At the r2SCAN level, aluminium vanadate [No. 109] shows a ρ of 4.24 g/cm^3, an E_hull (compound itself excluded from the hull) of 92 meV atom⁻¹ and a crystal binding energy relative to isolated atoms of 6.04 eV/atom. According to r2SCAN, CaNiSn [P4/nmm] has a ρ of 5.38 g/cm^3 and a DOS at EF of 0.71 per eV per atom. According to r2SCAN+U+rVV10, Rb4Fe3Cl12 [No. 166] has a ρ of 3.25 g/cm^3 and an E_hull (compound itself excluded from the hull) of 15 meV atom⁻¹. At the r2SCAN level, IrVO4 [No. 13] shows a ρ of 8.48 g/cm^3, an E_hull (compound itself excluded from the hull) of 65 meV atom⁻¹ and a crystal binding energy relative to isolated atoms of 5.60 eV/atom. According to r2SCAN, Li2ReAl [P4/nmm] has a ρ of 5.75 g/cm^3, an E_hull (compound itself excluded from the hull) of 31 meV atom⁻¹, a crystal binding energy relative to isolated atoms of 3.72 eV/atom and a DOS at EF of 0.37 per eV per atom. According to r2SCAN+U, TiTcO4 [No. 65] has a ρ of 5.38 g/cm^3. According to r2SCAN, Na2SiSe3 [C2/m] has a ρ of 3.28 g/cm^3, an E_hull (compound itself excluded from the hull) of 51 meV atom⁻¹ and a crystal binding energy relative to isolated atoms of 3.37 eV/atom. According to r2SCAN, LiInMo4S8 [No. 216] has a ρ of 4.92 g/cm^3 and a crystal binding energy relative to isolated atoms of 4.51 eV/atom. At the PBE level, ErAu2 [No. 139] shows a ρ of 14.97 g/cm^3, an E_hull (compound itself excluded from the hull) of -85 meV atom⁻¹ and a DOS at EF of 0.35 per eV per atom. At the PBE level, half-Heusler ZrCoSb shows a ρ of 7.97 g/cm^3, an E_hull (compound itself excluded from the hull) of -247 meV atom⁻¹ and a crystal binding energy relative to isolated atoms of 5.39 eV/atom. At the r2SCAN level, SrScAlO4 [No. 62] shows a ρ of 3.77 g/cm^3, an E_hull (compound itself excluded from the hull) of 33 meV atom⁻¹ and a crystal binding energy relative to isolated atoms of 6.42 eV/atom. According to r2SCAN+rVV10, Pt3Tl2Sb [No. 187] has a ρ of 14.44 g/cm^3, a crystal binding energy relative to isolated atoms of 4.43 eV/atom and a DOS at EF of 0.51 per eV per atom. At the r2SCAN level, Sr4Cu3ScO8 [No. 128] shows a ρ of 5.16 g/cm^3, an E_hull (compound itself excluded from the hull) of 40 meV atom⁻¹ and a crystal binding energy relative to isolated atoms of 5.21 eV/atom. At the r2SCAN+D4 level, Hg3CdCl4 [No. 12] shows a ρ of 6.51 g/cm^3 and an E_hull (compound itself excluded from the hull) of 86 meV atom⁻¹. At the r2SCAN+rVV10 level, NbSiCl8 [No. 2] shows a ρ of 2.55 g/cm^3, an E_hull (compound itself excluded from the hull) of 12 meV atom⁻¹ and a crystal binding energy relative to isolated atoms of 3.76 eV/atom. At the r2SCAN level, Ti3O [No. 65] shows a ρ of 4.96 g/cm^3, an E_hull (compound itself excluded from the hull) of -22 meV atom⁻¹, a crystal binding energy relative to isolated atoms of 5.75 eV/atom and a DOS at EF of 0.51 per eV per atom.